DFT results

| Formula | Symmetry | Functional | Formation enthalpy [eV per atom] |
|---|---|---|---|
| RbBaZn₂F₈ | I4̄ | DFT (r2SCAN) | -2.79 |
| Zr₃RhCu₂Al₃ | P6̄2m | DFT (r2SCAN) | -0.64 |
| GdIn | P4/mmm | DFT (r2SCAN) | -0.61 |
| Ti₃AlN | C2/m | DFT (r2SCAN) | -1.02 |
| MnGeS3 | P21/c | r2SCAN+rVV10 | -0.63 |
| Cu2P3O10 | P21/m | DFT (r2SCAN) | -1.80 |
| Sc₄Ni₃Ga | R3̄m | DFT (r2SCAN) | -0.51 |
| YNbCo₂Sb₂ | Pmn2₁ | DFT (r2SCAN) | -0.58 |
| LaIr2GaSi | I4mm | DFT (r2SCAN) | -1.00 |
| (NH₄)₃Ta₂(NH)₃Cl₇ | Cmcm | r2SCAN+rVV10 | -0.81 |
| Au7Zn2Al | C2/c | DFT (r2SCAN) | -0.20 |
| NiSeO₂ | Pm | r2SCAN+U | -0.66 |
| Co2PdPt | P4/nmm | DFT (r2SCAN) | -0.07 |
| RbNa7Co2O6 | C2/m | DFT (r2SCAN) | -1.39 |
| Mn₂ZnGa | P4/mmm | DFT (r2SCAN) | -0.15 |
| Ra₂MnAs₂ | Ibam | r2SCAN+rVV10 | -1.07 |
| Ca₄Pt₂AgAu | R3̄m | DFT (r2SCAN) | -0.77 |
| Sc₄Pd₂Cu₃ | C2/m | DFT (r2SCAN) | -0.46 |
| Cu3CdCl8 | C2/m | r2SCAN+U+rVV10 | -0.87 |
| TlV2Cl8 | C2/m | r2SCAN+U+rVV10 | -1.25 |
| LiCeTiO4 | P4/nmm | r2SCAN+U | -3.33 |
| Rb₂CeF₆ | Immm | DFT (r2SCAN) | -3.63 |
| KBaYBr₆ | P3̄1c | r2SCAN+rVV10 | -2.20 |
| KLi₂BN₂ | I4/mmm | DFT (r2SCAN) | -0.86 |